* ordered GaP0.75Sb0.25(0 1 0) (space group Cm), 7.9 Å slab: DFT-HSE06 theoretical bandgap 1.7 eV
* MgNiSc2(1 1 0) (space group P4/mmm), 4.5 Å slab: r²SCAN+rVV10 specific surface energy 1.3 J m⁻²